Within DFT-r2SCAN, Ca2YMgS4 [P2/m] is found to have a Ca 3d PDOS at E$_F$ (states/eV/Ca atom) of 0.30, an Y 4d PDOS at E$_F$ (states/eV/Y atom) of 0.91 and a S 3p PDOS at E$_F$ (states/eV/S atom) of 0.033.